Calculated properties

When Fe on Ga's site next to Mg on Ga's site in wurtzite GaN (P63mc) (charge -1, Cs symmetry, local vibrational mode: the 2nd highest of 3, in a phonon gap) is calculated with r2SCAN (remark: its lab check passed, but had no case like this), the mode frequency (harmonic) is 370 cm-1 and the harmonic frequency with ²⁶Mg replacing ²⁴Mg at the defect's Mg site is 364 cm-1.
When the band of the wag of CH2 bonded to C and N (mixed with the umbrella of CH3 bonded to C; one mode per cell) at the reacting site after the step Ge-H* + Hf(NEtMe)4 → Ge-NEtMe* + HfH(NEtMe)3 on H–Ge(100)(2×1) with one Ge–H bond per dimer atom (cell area 1.3 nm²) is calculated with PBEsol (remark: the product may have lower forms), the harmonic normal-mode frequency is 1312 cm-1.
When the band of the Si-O stretch of OH bonded to Si (mixed with the motion of the slab's own bonds; the lower in wavenumber of 2 such; 7 modes per cell) at the reacting site before the step O-H* + HfCl4 → O-HfCl3* + HCl on OH-terminated Si(111) (one OH per surface Si atom) (cell area 1.2 nm²) is calculated with r2SCAN+rVV10 (remark: an idealized termination), the intensity-weighted harmonic frequency ΣI_iω_i/ΣI_i is 802 cm-1 and the harmonic frequency of the deuterated isotopologue (D replacing H) is 808 cm-1.
When the band of the antisymmetric deformation of CH3 bonded to N (the lower in wavenumber of 2 such; one mode per cell) at the reacting site before the step O-Hf(NEtMe)(OH)2* + H2O → O-Hf(OH)3* + HNEtMe (earlier: Hf(NEtMe)4 binds at O-H and loses NEtMe as HNEtMe, then H2O replaces the grafted group's NEtMe with OH, releasing HNEtMe (twice)) on hydroxylated (101) face of α-cristobalite SiO2 with 4.9 OH nm⁻² present as single silanols (cell area 1.6 nm²) is calculated with PBEsol (remark: such values missed their lab check in r2SCAN+rVV10), the harmonic normal-mode frequency is 1391 cm-1.
We ran r2SCAN+rVV10 on the band of the Al-O stretch of OH bonded to Al (mixed with the skeletal bend at Ga bonded to five O; the lower in wavenumber of 2 such; one mode per cell) at the reacting site after the step O-AlMe(OiPr)* + H2O → O-Al(OH)(OiPr)* + CH4 (earlier: AlMe2(OiPr) monomer binds at O-H and loses Me as CH4) on amorphous InGaZnO4 with 6.9 OH/nm² (cell area 1.2 nm²) (remark: such values missed their lab check in r2SCAN+rVV10; one small patch, and a learned potential made the glass; the product may have lower forms) and found that its harmonic normal-mode frequency is 792 cm-1 and its harmonic frequency of the deuterated isotopologue (D replacing H) is 784 cm-1.
We ran rev-vdW-DF2 on the band of the antisymmetric Mo-N stretch of NH bonded to three Mo (the higher in wavenumber of 2 such; one mode per cell) at the reacting site after the step NH2* → NH* + H* (earlier: NH2 is adsorbed alone) on bare Mo(110) (1.1 nm² cell) (remark: such values missed their lab check in r2SCAN+rVV10; the product may have lower forms) and found that its harmonic normal-mode frequency is 409 cm-1.
We ran r2SCAN+rVV10 on the band of the rock of CH3 bonded to Al (mixed with the rock of CH3 bonded to Al and Hf; 2 modes per cell) at the reacting site after the step O-H* + AlMe3 → O-AlMe2* + CH4 on hydroxylated m-HfO2(-111) surface (OH coverage: 2.3 nm⁻² terminal, 2.3 nm⁻² bridging) (cell area 1.3 nm²) (remark: such values missed their lab check in r2SCAN+rVV10; the product may have lower forms) and found that its intensity-weighted harmonic frequency ΣI_iω_i/ΣI_i is 684 cm-1 and its harmonic frequency of the deuterated isotopologue (D replacing H) is 588 cm-1.
We ran PBEsol at r2SCAN's lattice on O on As's site in zinc-blende GaAs (F-43m) (charge +1, C3v symmetry, local vibrational mode: the highest of 2, 2-fold degenerate) and found that its harmonic wavenumber for a supercell of 64 lattice sites with single-k-point sampling is 382 cm-1.